Simulation summary

- PaOBr (P2/m): HSE06 sizes of the largest moments within atomic spheres (Pa) 0.79 μB
- orthorhombic IrZr₃C (Cmcm): r2SCAN field gradient Vzz (Ir) 28.6 ×10²¹ V/m², field gradient's asymmetry (Ir) 0.54, quadrupole coupling size (Ir) 564 MHz, highest NQR line (Ir) 295 MHz
- rhombohedral AuK₂Rb₃Sb₂ (R3̄m): r²SCAN+rVV10 field gradient Vzz (Au) -52.1 ×10²¹ V/m², field gradient's asymmetry (Au) 0.00
- MnCuAu (I4mm), 197Au Mössbauer spectrum: r2SCAN quadrupole splitting (Au) -1.73 mm/s, field gradient Vzz (Au) -16.3 ×10²¹ V/m², field gradient's asymmetry (Au) 0.00
- tetragonal AlFeCr (I4mm): r²SCAN + SOC orbital moments (spins along c, Cr) -0.006 μB, orbital moments (spins along c, Fe) 0.036 μB, orbital moments (spins along [110], Cr) -0.004 μB, orbital moments (spins along [110], Fe) 0.034 μB
- orthorhombic Ni₂MnZr₂ (Immm): r²SCAN + SOC magnetic anisotropy constant 0.90 MJ/m³, magnetic anisotropy energy 0.45 meV per magnetic atom
- orthorhombic PtRuMg₄La₂ (Amm2): r2SCAN field gradient Vzz (Pt) 29.6 ×10²¹ V/m², field gradient's asymmetry (Pt) 0.29
- K3LiCu2F9 (P-3m1): r²SCAN shifted to the HSE06 gap refractive index at 589 nm 1.68
- cubic Ba₄Sb₆O₁₉ (I23), Ba self-interstitial, defect formation energy minimized over growth conditions: r²SCAN with HSE06 band edges (remark: further charges may be stable) formation energy with Fermi level in mid gap 0.23 eV
- orthorhombic AgYBaS₃ (Cmcm): r²SCAN + SOC undoped Seebeck coefficient with scattering by density of states (900 K) -794 μV/K
- triclinic NiAg₂GeS₄ (P1): r2SCAN electron mass (at 15° from [10−1]) 1.9 m_e, electron mass (at 20° from the normal to the ac plane) 6.8 m_e, electron mass (at 13° from [111]) 8.6 m_e
- film of Au (001) on γ-LiAlO2-structured LiAlO₂ (100): r²SCAN+rVV10 (remark: this method failed a lab check: a work of adhesion's change between two substrates) work of separation 0.56 J/m², work of adhesion (at most twice the metal's surface energy) 0.56 J/m²
- monoclinic Os₂Lu₂Si₂C (C2/m): r2SCAN quadrupole coupling size (Os) 341 MHz, highest NQR line (Os) 178 MHz
- Sc3Ir2Cu (P4/mmm): r2SCAN field gradient Vzz (Ir) 5.39 ×10²¹ V/m², field gradient's asymmetry (Ir) 0.00, quadrupole coupling size (Ir) 106 MHz, highest NQR line (Ir) 53.2 MHz
- monoclinic Nb₃CuO₈ (P2₁/c), at the r2SCAN geometry: G₀W₀@HSE06 theoretical band gap 1.7 eV; vs expt.: band gap = 1.3 eV (300 K)
- monoclinic Ni₈CoFe₂ (C2/m): r²SCAN + SOC orbital moments (spins along b, Fe) 0.053 μB, orbital moments (spins along [1 0 −4], Fe) 0.055 μB, orbital moments (spins along [1 0 −4], Co) 0.092 μB